Simulation summary

formula; system; method; remark; ²H quadrupolar coupling constant (C_Q) [MHz]; asymmetry parameter of the nuclear quadrupole interaction
a-InGaZnO4 (cooling rate 3 K/ps); "H atom (neighbours Ga at 1.56 Å (which has 3 O), Zn at 2.23 Å (4 O); nearest O at 2.52 and 2.56 Å) at an O vacancy holding one H (charge +1; as H on metal; the missing O was bonded to 1 Ga and 2 Zn; nearest metals Ga at 1.5 Å, Zn at 2.0 Å, Zn at 2.6 Å, Ga at 2.9 Å and Ga at 2.9 Å)"; LAK on r2SCAN geometries; "such values missed their lab check, which had only other elements; a learned potential made the glass; includes a lasting rearrangement of the glass"; 0.074; 0.14